DFT results

When the (100) surface of MoSBr in F-43m is calculated with the study of adsorption in HSE06 (starting from r2SCAN's structures), the ΔE_ads(CO) at the HSE06 level is -1.12 eV.